DFT results

r2SCAN+rVV10+SOC run on InPd2RuMg3Ge2 (space group Amm2) finished: formation enthalpy = -0.43 eV atom⁻¹
r2SCAN+SOC run on PbCu4SiS4Se2 (space group Cm), biaxially strained by -3.6% in the (001) plane, cell otherwise fixed finished: N(E) within ~0.4 eV of EF = 0.264 states/eV per atom